{"formula": "trigonal Ac1 Au1 O6 Te1", "sg": "P312", "case": "on the lattice of AcCuTeO6", "xc": "PBEsol", "remark": "doubtful: a missing or small moment may come from starting with too little spin, or none", "mean density of states in a window of roughly ±0.2 eV centred on EF [states/eV per atom]": 0.897}
{"formula": "trigonal Al2 N2 Nb1 Zr3", "sg": "P3m1", "xc": "r2SCAN", "mean density of states in a window of roughly ±0.2 eV centred on EF [states/eV per atom]": 0.457}
{"formula": "monoclinic C1 Ge2 Ni2 Y2", "sg": "C2/m", "case": "at 16 GPa", "xc": "PBEsol", "mean density of states in a window of roughly ±0.2 eV centred on EF [states/eV per atom]": 0.712}
{"formula": "tetragonal Ag1 Ti2", "sg": "I4/mmm", "case": "+1.5% uniaxial strain along [100], other dimensions held", "xc": "WC", "mean density of states in a window of roughly ±0.2 eV centred on EF [states/eV per atom]": 0.710, "mean Fermi velocity ⟨vF⟩ [10⁵ m/s]": 3.243}